Simulation summary

Task: estimate the r2SCAN molecular dynamics result for the recoil ejection of SiH from the surface of initially bare Si(100), with buckled dimers (p(2×2)), then modified (added H: 5.1 per nm²) (kick along the outward normal to the group SiH as a whole, which has 3 Si-Si bonds to the surface and whose Si lies 1.39 Å below the highest atom, 1.18 nm² cell at 0 K, one trajectory after a recoil of 9.696 eV).
Answer: surface-normal KE of SiH at 75.12 fs 1.23 eV, surface-normal KE of SiH at 93.74 fs 0.99 eV and surface-normal KE of SiH at 115.68 fs 0.66 eV